Formula & Symmetry & Functional & Total magnetic moment per atom [Bohr magnetons per atom] \\
\hline
cubic CCo$_3$Ta$_3$ & Fd$\bar{3}$m & DFT-r2SCAN & 0.61 \\
delafossite CuRhO2 & R-3m & DFT-r2SCAN & 0.00 \\